Within optB86b-vdW, In2Ga6Se7S in P3m1 is found to have a directionally averaged hole effective mass (harmonic mean) of 0.243 m_e. the strontium calcium oxide Sr2CaO3 in P-3m1 was studied in WC, where its directionally averaged hole effective mass (harmonic mean) equals 0.800 m_e. Within DFT (PBEsol), CsBrI2 in R-3m (remark: doubtful) is found to have a directionally averaged hole effective mass (harmonic mean) of 1.493 m_e. Within mBEEF, Ca4SbTe2Cl in I4/mmm is found to have a directionally averaged hole effective mass (harmonic mean) of 0.709 m_e. Within DFT-LDA, Mg2Cd2SeS3 in Pmm2 is found to have a directionally averaged hole effective mass (harmonic mean) of 0.455 m_e and a mixing energy relative to MgCdS2 and MgCdSe2 in the Pmmn structure of 13.23 meV per atom. Within DFT (PBEsol), the francium silver bromide FrAg4Br5 in Immm (remark: doubtful) is found to have a directionally averaged hole effective mass (harmonic mean) of 0.579 m_e. Zn5Se2S2Te in Imm2 was studied in DFT (PBEsol), where its directionally averaged hole effective mass (harmonic mean) equals 0.300 m_e, its shear modulus (VRH average) equals 29.73 GPa, its aggregate Young's modulus Y (VRH) equals 77.55 GPa, its max. Γ phonon freq. (computed cell) equals 319.0 cm-1, its mixing energy relative to Zn5Se4Te and Zn5S4Te in the Imm2 structure equals 4.029 meV per atom and its VRH Poisson's ratio equals 0.304. Within DFT (PBEsol), AuGeTaO5 in C2/c (remark: doubtful) is found to have a directionally averaged hole effective mass (harmonic mean) of 2.302 m_e.